Calculated properties

Mg2O7SrTi2 (space group Imm2, #44), neutral strontium interstitial (Sr_i), 24 atoms per supercell, pure elements as reference; PBEsol (remark: doubtful); formation energy: 3.6 eV
Ba2Ga3In (space group Fmmm, #69), neutral indium vacancy defect (v_In), 24 atoms per supercell, pure elements as reference; optB88-vdW (remark: doubtful: it includes the strain energy of another functional's geometry); formation energy: 1.4 eV
CoInS3Ti (space group P2_1/m, #11), neutral sulfur interstitial (S_i), 36 atoms per supercell, pure elements as reference; PET-OMat-S (machine-learned potential); formation energy: 0.3 eV
S3Se4Sn4Te (space group R3m, #160), neutral selenium interstitial (Se_i), 24 atoms per supercell, pure elements as reference; PET-MAD-S 1.6 (machine-learned potential); formation energy: 1.2 eV
CuRh3 (space group P-6m2, #187), neutral rhodium vacancy defect (v_Rh) (next to 3 Cu and 9 Rh), Cu-rich environment, 36 atoms per supercell; r2SCAN; formation energy: 1.8 eV
IrNi3Sc2 (space group R-3m, #166), neutral scandium vacancy defect (v_Sc), 24 atoms per supercell, pure elements as reference; LDA (remark: doubtful: it includes the strain energy of another functional's geometry); formation energy: 3.3 eV
Mo2S3Te (space group P2/m, #10), neutral sulfur vacancy defect (v_S) (site 1 of 3), 24 atoms per supercell, pure elements as reference; HSE06+D3(BJ) (remark: doubtful: it includes the strain energy of another functional's geometry); formation energy: 4.2 eV
Ti3Fe8Al (space group P3m1), neutral Al-on-Fe antisite (site 2 of 4), 36-atom cell, from the pure elements; HSE06 (remark: doubtful: it includes the strain energy of another functional's geometry); formation energy: -0.2 eV
WMo2Al (space group P42/mmc), neutral O interstitial, 32-atom cell, from the pure elements; PBEsol; formation energy: 0.2 eV
Bi2LiO6Ru (space group R3, #146), neutral bismuth vacancy defect (v_Bi) (site 1 of 2), 30 atoms per supercell, pure elements as reference; SCAN+rVV10 (remark: not the ground state; doubtful: it includes the strain energy of another functional's geometry); formation energy: 4.7 eV
CdO8Sn7 (space group Amm2, #38), neutral tin vacancy defect (v_Sn) (site 5 of 5), 32 atoms per supercell, pure elements as reference; LDA (remark: doubtful: it includes the strain energy of another functional's geometry); formation energy: 4.1 eV
CoFeSb2Ti2 (space group P-4m2, #115), neutral iron on the antimony site (Fe_Sb), 24 atoms per supercell, pure elements as reference; PBEsol; formation energy: 2.4 eV
Hf2S3Se5Sn2 (space group P3m1, #156), neutral hafnium interstitial (Hf_i), 36 atoms per supercell, pure elements as reference; LDA (remark: doubtful: it includes the strain energy of another functional's geometry); formation energy: -3.2 eV
Ga6Al2P7Sb (space group P1), neutral Ga-on-P antisite (site 7 of 7), 32-atom cell, from the pure elements; revTPSS (remark: doubtful: it includes the strain energy of another functional's geometry); formation energy: 2.4 eV
Pb5Se7Sn2 (space group Immm, #71), neutral selenium vacancy defect (v_Se) (site 4 of 4), 28 atoms per supercell, pure elements as reference; r2SCAN; formation energy: 2.5 eV
Cu9In2Sc (space group C2/m, #12), neutral copper on the indium site (Cu_In), 36 atoms per supercell, pure elements as reference; r²SCAN+D3(BJ); formation energy: 0.7 eV
AlRh9V2 (space group P4/mmm, #123), neutral rhodium on the vanadium site (Rh_V), 48 atoms per supercell, pure elements as reference; MS0 (remark: doubtful: it includes the strain energy of another functional's geometry); formation energy: 2.3 eV
Ba3Au9Sn2 (space group C2/m), neutral Sn vacancy, 28-atom cell, from the pure elements; optPBE-vdW (remark: doubtful: it includes the strain energy of another functional's geometry); formation energy: 0.8 eV
Au4Ba2Ga3Sn (space group P-4m2, #115), neutral gold vacancy defect (v_Au) (site 3 of 3), 30 atoms per supercell, pure elements as reference; r²SCAN+SOC (remark: doubtful: it includes the strain energy of another functional's geometry); formation energy: 1.7 eV
AgLaSb2 (space group P4/nmm, #129), neutral antimony vacancy defect (v_Sb) (8-fold site), 32 atoms per supercell, pure elements as reference; r2SCAN; formation energy: 1.3 eV
PtPd9Ag2 (space group P4/mmm), neutral Ag vacancy, 24-atom cell, from the pure elements; PBEsol; formation energy: 1.6 eV
Cd2GaLiS4 (space group I-42m, #121), neutral cadmium vacancy defect (v_Cd), 32 atoms per supercell, pure elements as reference; GAM; formation energy: 4.1 eV
Nb14PtSn (space group Cmmm), neutral Sn-on-Nb antisite (site 5 of 6), 32-atom cell, from the pure elements; HSE06 (remark: doubtful: it includes the strain energy of another functional's geometry); formation energy: -0.4 eV
Pb5CdS3Se3 (space group Pmm2), neutral Pb vacancy (site 4 of 5), 24-atom cell, from the pure elements; PET-OMAD-S (machine-learned potential); formation energy: 2.0 eV
GaIn3STe3 (space group Cm, #8), neutral sulfur on the indium site (S_In) (4-fold site), 32 atoms per supercell, pure elements as reference; TM (remark: doubtful: it includes the strain energy of another functional's geometry); formation energy: 2.0 eV
Mn5Fe7Pd2Ni2 (space group Pm), neutral Mn-on-Pd antisite (next to 10 Fe and 2 Mn), 32-atom cell, from the pure elements; PBEsol (remark: doubtful); formation energy: 0.8 eV
AuCHf2V (space group P4/mmm, #123), neutral vanadium vacancy defect (Va_V), 30 atoms per supercell, pure elements as reference; SevenNet-0 (machine-learned potential); formation energy: 1.4 eV
AlGa4In2Sb7 (space group Imm2, #44), neutral antimony on the indium site (Sb_In), 28 atoms per supercell, pure elements as reference; r2SCAN; formation energy: 1.8 eV
CrMoW (space group P3m1, #156), neutral chromium vacancy defect (v_Cr) (next to 3 Cr, 5 Mo and 6 W), 36 atoms per supercell, pure elements as reference; PET-OMat-S (machine-learned potential); formation energy: 2.7 eV
Ni6P4Sc (space group P-6m2, #187), neutral scandium on the nickel site (Sc_Ni) (4-fold site), 33 atoms per supercell, pure elements as reference; MACE-MPA-0 (machine-learned potential); formation energy: 0.9 eV
HfTaB4 (space group P6/mmm), neutral Hf-on-Ta antisite, 54-atom cell, from the pure elements; LDA (remark: doubtful: it includes the strain energy of another functional's geometry); formation energy: -1.2 eV
GeNi9V2 (space group P4/mmm, #123), neutral nickel vacancy defect (Va_Ni) (site 2 of 4), 48 atoms per supercell, pure elements as reference; r2SCAN; formation energy: 1.9 eV